O2 on a monolayer of Au on Nb(110), bare
functional: PET-MAD (a learned potential)
E_act (O2 diss.): 0.00 eV
energy change on dissociative chemisorption of O2: -1.54 eV

O2 on Re(0001) precovered with 3/4 ML O under -4.8% strain
functional: the mean of r2SCAN and BEEF-vdW
E_act (O2 diss.): 0.54 eV
energy change on dissociative chemisorption of O2: -5.30 eV
φ of the starting surface before O2 is added: 6.64 eV

O2 on Os(0001) precovered with 3/4 ML O under -2.1% strain
functional: r2SCAN (our DFT code)
E_act (O2 diss.): 0.91 eV
energy change on dissociative chemisorption of O2: -2.30 eV
φ of the starting surface before O2 is added: 6.08 eV

O2 on a Re monolayer on Ir(111) under -4.5% strain with 1/2 ML of preadsorbed O
functional: PET-MAD (a learned potential)
E_act (O2 diss.): 0.00 eV
energy change on dissociative chemisorption of O2: -7.03 eV

O2 on 1 ML Pt/Ru(0001) (clean surface)
functional: the mean of r2SCAN and BEEF-vdW
E_act (O2 diss.): 0.90 eV
energy change on dissociative chemisorption of O2: -0.513 eV
φ of the starting surface before O2 is added: 5.60 eV

O2 on Cu(111) precovered with 1/2 ML O
functional: PET-MAD (a learned potential)
E_act (O2 diss.): 0.22 eV
energy change on dissociative chemisorption of O2: 0.108 eV

O2 on Sc(0001), with oxygen at 1/2 ML
functional: the mean of r2SCAN and BEEF-vdW
E_act (O2 diss.): 0.00 eV
energy change on dissociative chemisorption of O2: -13.0 eV
φ of the starting surface before O2 is added: 3.38 eV

O2 on Ta(110) precovered with 1/4 ML O
functional: the mean of r2SCAN and BEEF-vdW
E_act (O2 diss.): 0.00 eV
energy change on dissociative chemisorption of O2: -9.34 eV
φ of the starting surface before O2 is added: 4.60 eV

O2 on clean Be(0001) under -4.8% strain
functional: the mean of r2SCAN and BEEF-vdW
E_act (O2 diss.): 0.13 eV
energy change on dissociative chemisorption of O2: -7.72 eV
φ of the starting surface before O2 is added: 5.45 eV

O2 on Nb(110) precovered with 1/2 ML O under -2% strain
functional: HSE06 (our DFT code)
E_act (O2 diss.): 0.091 eV
energy change on dissociative chemisorption of O2: -8.24 eV
φ of the starting surface before O2 is added: 5.08 eV

O2 on an Os monolayer on Co(0001) under +7% strain with 3/4 ML of preadsorbed O
functional: BEEF-vdW (Quantum ESPRESSO)
E_act (O2 diss.): 0.97 eV
energy change on dissociative chemisorption of O2: -2.45 eV

O2 on Co(0001) precovered with 1/2 ML O under +8% strain
functional: BEEF-vdW (Quantum ESPRESSO)
E_act (O2 diss.): 0.043 eV
energy change on dissociative chemisorption of O2: -2.69 eV
φ of the starting surface before O2 is added: 6.02 eV

O2 on monolayer osmium supported on zinc (0001) with 3/4 monolayer of adsorbed oxygen
functional: BEEF-vdW (Quantum ESPRESSO)
E_act (O2 diss.): 1 eV
energy change on dissociative chemisorption of O2: -2.01 eV

O2 on a monolayer of Re on Os(0001) at -2% strain, with oxygen at 3/4 ML
functional: BEEF-vdW (VASP)
E_act (O2 diss.): 0.38 eV
energy change on dissociative chemisorption of O2: -4.96 eV
φ of the starting surface before O2 is added: 6.53 eV

O2 on Au(111), bare
functional: the mean of r2SCAN and BEEF-vdW
E_act (O2 diss.): 1.7 eV
energy change on dissociative chemisorption of O2: 0.102 eV
φ of the starting surface before O2 is added: 5.36 eV